Simulation summary

Zr3Cr8Al (P3m1, No. 156), Zr-site W (next to 12 Cr and 4 Zr), 1 in 9 by r2SCAN+SOC => density of states within about 0.4 eV of the Fermi level 0.908 states/eV per atom
Ti2PtNiAl2(11-20) surface (P-6m2, No. 187), 4.3 Å film by MACE-MPA-0 (machine-learned potential) => surface energy 1.76 J/m2
WRu2Al (P4/mmm), (110) surface, 6.3 Å film by vdW-DF2 => work function 4.69 eV
NbVMo3(110) surface (Cmcm, No. 63), 8.5 Å film by optB88-vdW => density of states within about 0.2 eV of the Fermi level 0.798 states/eV per atom
Zr2Ta4Mo2Si3Ge (C2, No. 5) by PET-OMAD-S (machine-learned potential) => energy of formation -0.54 eV/atom
YAuBi2 (P4/mmm, No. 123) by DFT-LDA => density of states within about 0.4 eV of the Fermi level 0.505 states/eV per atom
MoMn2Al (Fm-3m, No. 225) by r2SCAN meta-GGA (remark: doubtful) => density of states within about 0.4 eV of the Fermi level 0.484 states/eV per atom, spin polarisation near the Fermi level 0.79 %, largest spin moment on one atom 3.461 μB
Ti2TaMo2 (R-3m, No. 166), neutral vacant Ti site, 35-atom cell, from the pure elements by HSE06 hybrid DFT (remark: doubtful: it includes the strain energy of another functional's geometry) => defect formation energy 3.49 eV